Simulation summary

La2In3Ge (Pmm2) by PBEsol => softest optical mode frequency at q = 0 (negative if unstable) -48.63 cm-1
YAuZnAl2 (I4mm) by HSE12s => near-Fermi-level density of states (DOS, window half-width ≈ 0.2 eV) 0.332 states/eV per atom
ordered CuGa0.5Al0.5Se2 (I-4), +1.8% shear strain between [110] and [001] by r2SCAN (remark: without LO-TO splitting) => maximum zone-center phonon frequency (no LO-TO splitting) 351 cm-1
ordered Hg0.25Zn0.75Se0.5Te0.5 (R3m) by HSE06 => average electron effective mass 0.09 m_0
Ag2TiInO4 (C2/m), on the lattice of Ag2CrInO4 by PBEsol => magnetic moment per atom 0.00 μ_B/atom
SrRuNi (Imma) by PBEsol => softest optical mode frequency at q = 0 (negative if unstable) 54.93 cm-1
CrNi (P4/mmm) by PBEsol (remark: without LO-TO splitting) => maximum zone-center phonon frequency (no LO-TO splitting) 299 cm-1
Ga7As2Sb5 (R3m), on the lattice of In7As2Sb5 by LDA => theoretical electronic band gap 0.00 eV